First-principles data

Task: estimate the HSE03 result for Sc4SnGeN in Cmcm.
Answer: mean density of states in a window of roughly ±0.4 eV centred on EF 0.604 states/eV per atom

Task: estimate the r²SCAN result for V3SiGe5 in C2.
Answer: cell volume per atom 14 Å³ per atom

Q: What does HSE give for Sc2FeCo3 (10-10) in P63/mmc (t_film = 4.2 Å) (remark: doubtful)?
A: The workfunction is 3.2 eV.

Q: What does PET-OMAD-S (machine-learned potential) give for LaY2ScIn4 in R-3m?
A: The wavenumber of the lowest-lying optical phonon at the Brillouin zone centre (negative if imaginary) is 54.61 1/cm.

Q: What does r2SCAN+SOC give for the (11-20) surface of Pt4Cu3Al3 in P3m1 (8.3 Å film)?
A: The mean density of states in a window of roughly ±0.2 eV centred on EF is 0.356 states/eV per atom.

Q: What does r²SCAN give for the point defect Ge_P (next to 1 Al, 1 Ga and 2 In) in In3Ga3Al2P8 in Pmm2 (substitution level 1/16)?
A: The unit-cell parameter a is 3.947 angstrom, the lattice parameter b is 7.961 angstrom, the cell parameter along the c axis is 11.43 angstrom, the average distance from the impurity site to the 4 nearest atoms is 2.515 angstrom and the ΔV_atom/V_atom is 0.759 %.

Q: What does GAM give for BaPd3Ge in Imma?
A: The mean density of states in a window of roughly ±0.4 eV centred on EF is 0.433 states/eV per atom.

Task: estimate the optB88-vdW result for the point defect Ga_In (next to 2 In, 6 La and 4 Rh) in La2Rh2In3 in C2/m (doped with 8.33% gallium).
Answer: mean density of states in a window of roughly ±0.4 eV centred on EF 0.678 states/eV per atom

Q: What does N12 give for a neutral Ti vacancy in Ti4GeSi in P4/mcc (24-atom cell, from the pure elements)?
A: The E_form is 4.2 eV.

Task: estimate the GGA-PBEsol result for the (10-10) surface of Y3PdAl3Si2 in P-62m (17.8 Å film).
Answer: surface formation energy 1.4 J/m²

Task: estimate the PET-OMat-S (machine-learned potential) result for the point defect Mo_Al in B8 AlP (substitution level 1/24).
Answer: substitution energy 0.6 eV

Q: What does PBEsol+DMFT give for the point defect Si_Mn^× in Sr2MnSi2O7 in P-421m (48-atom host supercell)?
A: The highest long-lived on-site d-electron moment in the paramagnetic (PM) phase is 4.846 Bohr magnetons and the instantaneous d-shell moment (maximum over sites) is 4.862 Bohr magnetons.

Q: What does r²SCAN give for the point defect Cl_Br^× in Cs2RuCl2Br4 in I4/mmm (36-atom host supercell)?
A: The mean outward displacement of first-shell atoms from the defect site is 0.001 angstrom and the maximum change in position of a host atom is 0.057 angstrom.

Task: estimate the MACE-MPA-0 (machine-learned potential) result for BaSrSnBiO6 in F-43m (remark: doubtful: the cell and its end members may not have kept one structure).
Answer: ΔH_mix relative to Ba2SnBiO6 (Fm-3m) and Sr2SnBiO6 (Fm-3m) 2.077 meV per atom

Task: estimate the MACE-MPA-0 (machine-learned potential) result for Ni2Si in P4/nmm.
Answer: formation energy from the elements -0.5 eV per atom
When Ni2Si (anti-PbCl2 type, low-temperature form, Pnma) is measured, the formation enthalpy is -132 kJ/mol (298 K).

Q: What does r2SCAN+D4 give for a neutral Li interstitial in LiTlCl4 in C2/m (36-atom cell, from the pure elements) (remark: doubtful: it includes the strain energy of another functional's geometry)?
A: The E_form is -2.6 eV.

Q: What does GGA-PBEsol give for the (11-20) surface of BeZnTe2 in P3m1 (8.2 Å film)?
A: The surface formation energy is 0.3 J/m².

Q: What does GGA-PBEsol give for Zr2Ge (100) in I4/mmm (t_film = 3.9 Å)?
A: The workfunction is 3.7 eV.

Q: What does HISS give for Ag substituting for Mo in Mo in Im-3m (1 in 32)?
A: The mean density of states in a window of roughly ±0.4 eV centred on EF is 0.405 states/eV per atom.

Q: What does HSE give for the point defect Va_Cu^× (site 3 of 4) in Cu8In3Sn in P3m1 (relative to the pure elements, supercell of 36 atoms) (remark: doubtful: it includes the strain energy of another functional's geometry)?
A: The E_form is 0.7 eV.

Task: estimate the LDA result for the point defect Va_Pt^× (next to 8 Al, 1 Ni and 5 Pt) in IrPt2Ni3Al6 in P4mm (48-atom host supercell) (remark: doubtful: a reported test of magnetic order or of stability may not show what is said of it).
Answer: mean density of states in a window of roughly ±0.4 eV centred on EF 0.369 states/eV per atom

Task: estimate the r2SCAN+rVV10 result for Cs4RuO4 in C2/m.
Answer: electron band mass 4.07 mₑ

Q: What does r²SCAN give for SrAu3Ag2 in P6/mmm?
A: The mean density of states in a window of roughly ±0.4 eV centred on EF is 0.372 states/eV per atom.

Task: estimate the LDA result for RhNi3Si2 in Pmc21 (remark: doubtful: it includes the strain energy of another functional's geometry).
Answer: formation energy from the elements -0.7 eV per atom